The reaction O-H* + RuO4 → O-RuO3(OH)* at a full inhibitor layer of 1,3-dimethylimidazol-2-ylidene (bound by IMe + H* → C5H9N2*; 0.7 per nm²) on amorphous SiO2 surface bearing 4.1 OH groups per nm² (1.45 nm² periodic slab model) was studied in r2SCAN+rVV10 (remark: one patch of a glass that a learned potential made; the slab has a lower form), where its Bader charge of the reacting H atom at the transition state equals 0.65 e and its Bader charge of the reacting Ru atom at the transition state equals 2.44 e.
Within r2SCAN+rVV10, the reaction O-H* + Hf(OiPr)4 → O-Hf(OiPr)3* + iPrOH (first ligand exchange) on hydroxylated monoclinic HfO2(-111) surface with terminal and bridging OH densities of 2.3 and 2.3 nm⁻², respectively (1.31 nm² simulation cell) is found to have a Bader charge of the reacting H atom at the transition state of 0.64 e and a Bader charge of the reacting Hf atom at the transition state of 2.71 e.
Within r2SCAN+rVV10, the reaction N-H* + SiH2(NEt2)2 → N-SiH2(NEt2)* + HNEt2 (SiH2(NEt2)2 = bis(diethylamino)silane) on a-Si3N4 with 4.3 NH2/nm² and 4.3 NH/nm² (2.33 nm² periodic slab model) (remark: one patch of a glass that a learned potential made; the slab has a lower form) is found to have a Bader charge of the reacting H atom at the transition state of 0.47 e and a Bader charge of the reacting Si atom at the transition state of 3.00 e.